First-principles data

formula & system & method & remark & result \\
\hline
Co atom inserted into amorphous Zn$_2$SiO$_4$ & charge +3, mean over cells' lowest sites & DFT (r2SCAN) & this method missed its lab check; a learned potential made the glass & nearest-neighbor distance of Co 1.79 Å \\
a-Ga-Zn-O (cation ratio Ga:Zn = 5:1) & O atom (bonded to 3 Ga; 3.12 Å from the defect) at an O vacancy with one H 2.8 Å away (charge -1; as H on metal; the missing O was bonded to 3 Ga; the metals nearest to the vacant site are Ga at 1.5 Å, Ga at 1.6 Å, Ga at 2.3 Å, Ga at 2.9 Å and Ga at 3.1 Å) & DFT (r2SCAN) & such values missed their lab check; a learned potential made the glass; metals trap two of the electrons & ¹⁷O C_Q 4.55 MHz; electric-field-gradient (EFG) asymmetry η 0.34 \\